Simulation summary

Q: What does PET-OMat-S (machine-learned potential) give for tetragonal ordered Mg₀.₅Zn₀.₅Zr₂ (P4/mmm) (remark: doubtful: it relaxed to a cell whose proportions differ from the given one's by over 8%)?
A: The mean atomic volume is 21.9 Å3/atom.

Task: estimate the PET-MAD-S 1.6 (machine-learned potential) result for orthorhombic ordered Cd₀.₅Hg₀.₂₅Zn₀.₂₅Se₀.₇₅S₀.₂₅ (Pmm2) ((001) plane strained biaxially by -1.2%).
Answer: min. optical phonon freq. at Γ (imag. as negative) 21.02 cm^-1

Task: estimate the SevenNet-0 (machine-learned potential) result for tetragonal KLi₂BiS₄ (I4̄2m).
Answer: isotropic shear modulus μ (Hill approximation) 9.54 GPa, Young's modulus (Voigt–Reuss–Hill average) 25.23 GPa, C11 47.52 GPa, C12 23.98 GPa, C13 16.79 GPa and C33 23.27 GPa

Q: What does DFT-LDA give for tetragonal MoTi₄C₅ (I4/m)?
A: The electronic density of states near the Fermi level (within about 0.2 eV) is 0.304 states/eV per atom.

Task: estimate the GGA-PBEsol result for Zn3CdIn2P2N8 (P1).
Answer: polycrystalline transverse sound velocity 3.529 km/s and elastic Debye temperature θD 514.4 K

Task: estimate the TM result for tetragonal Sr₄SbTe₂Cl (I4/mmm) ((100) plane strained biaxially by -2.4%).
Answer: mean atomic volume 33.9 Å3/atom

Task: estimate the HISS result for hexagonal AuCd₅ (P6̄2m) (in the AuAg₅ lattice).
Answer: electronic density of states near the Fermi level (within about 0.2 eV) 0.182 states/eV per atom

Task: estimate the MACE-MPA-0 (machine-learned potential) result for tetragonal TaGe₂ (I4/mmm).
Answer: formation energy per atom -0.18 eV per atom